* clean Ru(0001), reaction [C4H10O3P]H* + HfCl4 → [C4H10O3P]HfCl3* + HCl at a full inhibitor layer of butylphosphonic acid (bound by BuPO3H2 → PC4H10O3* + ½ H2; 5.7 per nm²), less one molecule per cell,, 1.57 nm² of surface per supercell: optB88-vdW//r2SCAN+rVV10 (remark: not checked against measurements; the reference layer relaxed to a lower form) reaction energy (from the separated reactants to the adsorbed products) -1.86 eV, reaction energy (from the separated reactants to the separated products) -1.43 eV